{"compound": "B-Y co-doped wurtzite AlN with 12.5% B and 12.5% Y on the cation sites", "system": "stress-free, one quasi-random Al36B6Y6N48 cell", "method": "r²SCAN+rVV10", "c-axis longitudinal acoustic velocity with piezoelectric stiffening [km s⁻¹]": 9.20}
{"compound": "Be-substituted wurtzite GaN, 6.25% on cation sites, with 2.08% of N sites vacant to compensate", "system": "stress-free, one quasi-random Ga45Be3N47 cell", "method": "r²SCAN", "remark": "not checked against measurements", "c-axis longitudinal acoustic velocity with piezoelectric stiffening [km s⁻¹]": 8.09}